Simulation summary

* trigonal lithium barium actinium nitride (Li2Ba2AcN3) (space group P3m1, #156): rev-vdW-DF2 net magnetic moment μ 0.00 μ_B/atom
* tetragonal intermetallic Li5TiAg4 (space group P4/nmm, #129): r²SCAN net magnetic moment μ 0.00 μ_B/atom
* Na5SbS4 (space group Cmc21): r²SCAN net magnetic moment μ 0.00 μ_B/atom
* orthorhombic Bi2CuRbSe3Te (space group Cmcm, #63): r2SCAN+rVV10 net magnetic moment μ 0.00 μ_B/atom
* orthorhombic potassium nickel fluoride (K2NiF5) (space group Cmc21, #36): r2SCAN+U (remark: the magnetic order is undecided) net magnetic moment μ 0.12 μ_B/atom
* hexagonal Ge3Nb5: r²SCAN net magnetic moment μ 0.00 μ_B/atom
* tetragonal strontium chromium antimonide (SrCrSb) (space group P4/nmm, #129): r²SCAN net magnetic moment μ 0.00 μ_B/atom
* NaCuCl2 (space group I-42d): GGA-PBE net magnetic moment μ 0.00 μ_B/atom
* rhombohedral lanthanum arsenide (La4As3) (space group R-3m, #166): GGA-PBE net magnetic moment μ 0.00 μ_B/atom
* rhombohedral GaNi3O8RuZn (space group R3m, #160): r2SCAN+U net magnetic moment μ 0.21 μ_B/atom
* tetragonal GeK2O4Zn (space group I-4, #82): r2SCANh net magnetic moment μ 0.00 μ_B/atom
* monoclinic lithium gold arsenide (LiAu2As) (space group C2, #5): GGA-PBE net magnetic moment μ 0.00 μ_B/atom